First-principles data

Task: estimate the rev-vdW-DF2 result for Hf(N(CH3)2)N adsorbed on Hf/N-terminated HfN(100) (remark: the program warned about an electronic state).
Answer: q_Bader(ads) -0.64 e, ΔΦ (after minus before adsorption) at one adsorbate per 1.03 nm² 0.27 eV and wavenumber of the stiffest harmonic adsorbate mode 3026 1/cm

Task: estimate the r2SCAN+rVV10//rev-vdW-DF2 result for the reaction Ru(EtCp)(dmpd)* → Ru(CH3C(CH)CHC(CH2)CH3)(EtCp)* + H* on Ru(0001) precovered with 5.0 O per nm² (1.59 nm² cell, dmpd: 2,4-dimethylpentadienyl) (remark: the same calculation in rev-vdW-DF2 missed its lab check on clean surfaces' barriers).
Answer: Ea from the adsorbed reactant 0.49 eV and ΔEa,app (covered − clean), with gas-phase reference states 0.18 eV

Task: estimate the r2SCAN on r2SCAN+rVV10 geometries result for a C atom (in C7H11NZr; bonded to 3 H and N; one of 2 alike) of the adsorbed product of the step O-H* + O-Zr(C5H5)(NMe2)2* → (O)2Zr(C5H5)(NMe2)* + HNMe2 (earlier: ZrCp(NMe2)3 binds at O-H and loses NMe2 as HNMe2) on amorphous SiO2 with 4.1 OH per nm² (coverage 0.69 per nm²) (remark: one small patch, and a learned potential made the glass; the surface is metastable, as it has a lower form; the product may have lower forms).
Answer: ground-state Bader charge of C 0.35 e, final-state partial charge on C from Bader analysis, including the charge of the core hole -0.79 e, adsorbate's uptake of Bader electrons in response to core ionisation (overstates the charge transfer) 0.13 and initial-state ΔBE(C 1s) range across like atoms (max − min) 0.27 eV

Task: estimate the HISS result for amorphous indium gallium zinc oxide (In:Ga:Zn = 1:4:1 in atomic ratio) with interstitial oxygen (at a site where it rests at charge 0 as a peroxide ion, with O bonded to Ga at 2.03 Å, Ga at 2.10 Å, and O bonded to Zn at 2.03 Å, In at 2.17 Å, In at 2.25 Å) (remark: a learned potential made the glass; not checked against measurements, and a related check on crystals missed; a single hole may be bound too weakly; one site in one model).
Answer: (0/-1) acceptor level below the conduction band 1.57 eV, (-1/-2) double acceptor level below the conduction band 2.31 eV, (0/-1) acceptor level above the valence band 2.37 eV and (-1/-2) double acceptor level above the valence band 1.63 eV

Q: What does LAK on r2SCAN geometries give for an In atom (bonded to 4 O; to 5 O without the defect; 2.57 Å from the defect) at an O vacancy (charge 0; the missing O was bonded to 4 In; nearest metals In at 2.1 Å, In at 2.2 Å, In at 2.6 Å, In at 2.7 Å and Zn at 3.3 Å) in a-InZnO (In:Zn = 5:1) (remark: such values missed their lab check, which had only other elements; a learned potential made the glass; the structure isn't a minimum in HSE06)?
A: The ¹¹⁵In nuclear quadrupole coupling constant (C_Q) is 348 MHz.

Q: What does HISS give for Mg on Si's site in diamond cubic Si in Fd-3m (net spin 3 μB at charge +1 and 2 μB at charge 0) (remark: the spin is unsure; such values missed their lab check)?
A: The spectral width of the emission at T = 0 K (e⁻ capture, initial q = +1) is 0.17 eV.

Q: What does B2GP-PLYP-D3(BJ)//ωB97X-D3(BJ) give for the gas-phase dissociative electron attachment e⁻ + MoMeF4 → MoF4⁻ + CH3 (remark: not checked against measurements)?
A: The Eth (thermochemical, 0 K) is -0.55 eV.

Task: estimate the r2SCAN-D4/SMD//B3LYP-D4 result for aqueous-phase scission of the silicon–oxygen bond in Si(OSiH3)2F-OSiH3 (a molecular model for SiO2) by H2O2 (whose oxygen–oxygen bond stays intact) (with 3 extra explicit water molecules and 1 M etchant, via an associative route) (remark: this method missed its lab check; the change with temperature is unreliable).
Answer: decadic logarithm of the Eyring–Polanyi rate per bond in s⁻¹ at 80 °C with etchant at 1 mol dm⁻³ -0.2